According to MACE-MPA-0+D3(BJ) (machine-learned potential), Bi4SOSe2Cl4 (Cm, No. 8) (remark: doubtful: it relaxed to a cell whose proportions differ from the given one's by over 8%) has a bulk modulus of 26 GPa.